{"compound": "Sr4Sb2O", "space_group": "I-42d", "method": "r2SCAN meta-GGA", "total magnetic moment per atom [Bohr magnetons per atom]": 0.0}
{"compound": "Na₂Ni₇O₁₄", "space_group": "No. 148", "method": "r2SCAN+U", "total magnetic moment per atom [Bohr magnetons per atom]": 0.0}